Computed values

formula	space group	case	method	remark	result
amorphous In-Ga oxide (In:Ga = 3:1)	-	In atom (bonded to 6 O; 3.63 Å from the defect) at an O vacancy (charge 0; the missing O was bonded to 2 In and 2 Ga; nearest metals Ga at 1.5 Å, Ga at 1.7 Å, In at 2.5 Å, In at 2.7 Å and In at 3.6 Å)	LAK on r²SCAN geometries	such values missed their lab check, which had only other elements; a learned potential made the glass; the sign means little, as η is near 1	¹¹⁵In NQCC (C_Q) 121 MHz
non-crystalline In–Ga–Zn oxide with [In]:[Ga]:[Zn] = 3:2:1	-	O atom (bonded to 3 In; 3.67 Å from the defect) at an O vacancy (charge +2; the missing O was bonded to 4 In; nearest metals In at 2.4 Å, In at 2.4 Å, In at 2.6 Å, In at 2.7 Å and Ga at 3.3 Å)	r2SCAN	such values missed their lab check; a learned potential made the glass; includes a lasting rearrangement of the glass	oxygen-17 quadrupolar coupling C_Q 5.36 MHz; quadrupolar asymmetry parameter η_Q 0.21
α-cristobalite SiO2(101) with 4.9 single silanols per nm²	-	reaction O-H* + V(NMe2)4 → O-V(NMe2)3* + HNMe2 (first ligand exchange), 1.63 nm² cell	transition-state theory on ωB97M-V//r²SCAN+rVV10	r2SCAN+rVV10 missed its lab check on barriers; a lower path may exist	log10 of the rate constant in s⁻¹ from the adsorbed state at 100 °C 11.6; log10 of the rate constant in s⁻¹ from the adsorbed state at 200 °C 11.8; log10 of the rate constant in s⁻¹ from the adsorbed state at 300 °C 11.8; log10 of the rate constant in s⁻¹ from the adsorbed state at 400 °C 11.9
gas-phase reaction RhCl(PF3)2 + H2 → RhH(PF3)2 + HCl	-	-	transition-state theory on PBE0-D3(BJ)//ωB97M-V	not checked against measurements; the saddle lies below the separated products; oxidative addition wasn't searched	log10 of the reaction frequency per molecule (s⁻¹) in 100 Pa of co-reactant at 200 °C -0.6; log10 of the reaction frequency per molecule (s⁻¹) in 100 Pa of co-reactant at 300 °C 1.0; log10 of the reaction frequency per molecule (s⁻¹) in 100 Pa of co-reactant at 400 °C 2.1
bixbyite In2O3	Ia-3, No. 206	Co-for-In substitution (Co_{In}), S6-symmetric In site, neutral	r²SCAN + T-matrix	not checked against measurements	lowest phonon resonance frequency (sharp or broad resonance) in the scattering phase shifts 4.8 THz
NbSi2	P6_222, No. 180	vacancy-mediated migration of Na, on Si's site, paired with a vacancy of Si, rich limits set by the pure elements or spontaneous vacancies, ignoring other compounds	r2SCAN	this method missed its lab check; diffusion in real samples may be far faster	Nb-rich activation energy for diffusion via equilibrium vacancies 2.39 eV; Si-rich activation energy for diffusion via equilibrium vacancies 3.19 eV
non-crystalline In–Ga–Zn oxide with [In]:[Ga]:[Zn] = 3:1:1	-	In atom (bonded to 4 O; 2.95 Å from the defect) at interstitial H (charge -1; as H on metal; nearest metals In at 1.9 Å, In at 2.2 Å, Ga at 2.8 Å, Zn at 2.9 Å and In at 2.9 Å)	LAK on r²SCAN geometries	such values missed their lab check, which had only other elements; a learned potential made the glass; usually not the lowest form at this charge	¹¹⁵In NQCC (C_Q) 202 MHz
hydroxylated monoclinic-phase HfO2(-111) at 2.3 terminal plus 2.3 bridging OH per nm²	-	reaction O-H* + MgCp2 → O-Mg(C5H5)* + CpH (first ligand exchange), 1.31 nm² cell	r²SCAN+rVV10	other bonds change too	saddle-point distance R(H···C) of the bond formed in the reaction 1.42 angstrom; saddle-point distance R(Mg···O) of the bond formed in the reaction 1.91 angstrom; TS bond length of the scissile O-H bond 1.26 angstrom; Mg-C distance at the transition state (a bond that the reaction breaks, shortest of 5) 2.49 Å; Mg-C distance at the transition state (a bond that the reaction breaks, longest of 5) 3.33 Å; TS imaginary frequency (lower bound) 983 cm⁻¹
single Ge adatom on Si(100)-(2×1):H (1 H per Si dimer atom)	-	-	HSE06+D3(BJ)//r²SCAN+rVV10	not checked against measurements	E_ads (vs. isolated atom, negative = bound) -2.631 eV
gas-phase ligand exchange AlH(CH3CH(CH3)O)(CH3) + AlH3 → AlH2(CH3CH(CH3)O) + AlH2(CH3)	-	-	collision theory for hard spheres 5 Å across	not checked against measurements; no saddle was found, and the real rate may be far lower; the pair may be trapped as a complex	upper limit to log₁₀ k at 100 °C (high-pressure limit, k in cm³ molecule⁻¹ s⁻¹) -9.4; upper limit to log₁₀ k at 200 °C (high-pressure limit, k in cm³ molecule⁻¹ s⁻¹) -9.3; upper limit to log₁₀ k at 300 °C (high-pressure limit, k in cm³ molecule⁻¹ s⁻¹) -9.3; upper limit to log₁₀ k at 400 °C (high-pressure limit, k in cm³ molecule⁻¹ s⁻¹) -9.2
CH2C(C)CH2* → CH2C(C)CH* + H* on η2-CuAl(001) (Al/Cu-terminated, axis convention b < c < a)	-	-	RPBE//rev-vdW-DF2	not checked against measurements	reaction energy with each species adsorbed separately 1.24 eV
non-crystalline In–Ga–Zn oxide with [In]:[Ga]:[Zn] = 10:1:1	-	O atom (bonded to 2 In and 1 Ga at 1.89 to 2.12 Å), defect-free, quenched sample 7	HSE06 on r²SCAN geometries	such values missed their lab check; a learned potential made the glass	oxygen-17 quadrupolar coupling C_Q 4.36 MHz
threefold-coordinated C atom (Si_3≡C•) near the interface of SiO2 on polar 4H-SiC faces	-	0.8 Å into the 4H-SiC from interface 2, the C face, (000-1), of 4H-SiC against SiO2, total charge +1, reaction: C-H → bare C + H on a nearby anion	r2SCAN	one path at one site in one model; the products have a lower arrangement; the same calculation in HSE06 missed its lab check	energy of the final state relative to the neutral passivated site alone and a hole at the valence edge of 4H-SiC 2.06 eV
O vacancy near the SiO2/strained-Si0.5Ge0.5(001) interface, strain set by Si	-	2.0 Å into the amorphous SiO2 from interface 1, total charge +1, reaction: among the atoms of Si-H-Si, a step that breaks Si-H and forms Si-Si and O-H	HISS + transition-state theory with a kT/h prefactor	one path at one site in one model; a more direct path may be much lower; the products have a lower arrangement; not checked against measurements	log10 of the ZPE-corrected reverse rate constant in s⁻¹ at 125 °C -8.7; log10 of the ZPE-corrected reverse rate constant in s⁻¹ at 400 °C 0.4
a single N adatom on Ru(10-10)	-	-	transition-state theory on r²SCAN+rVV10 with PBEsol's prefactor	this method missed its lab check on barriers; the slab's magnetism may be an artefact	hopping rate per path in the easiest direction at 25 °C 84 s⁻¹; hopping rate per path in the easiest direction at 100 °C 14000 s⁻¹; hopping rate per path in the easiest direction at 250 °C 4.9e+06 s⁻¹; hopping rate per path in the easiest direction at 400 °C 1.3e+08 s⁻¹
P on Si's site with added H near the interface of HfO2 on Si(001)	-	0.4 Å into the Si from interface 1, the upper (001) face of Si against HfO2	HISS	one site in one model; includes a wider rearrangement of the stack; the passivant doesn't stay bonded at the defect; not checked against measurements	H binding energy at fixed charge state q = +1 (free-atom reference, positive = bound) 0.77 eV; E_b vs. free H atom (E_F = E_V of Si, positive if bound) 2.18 eV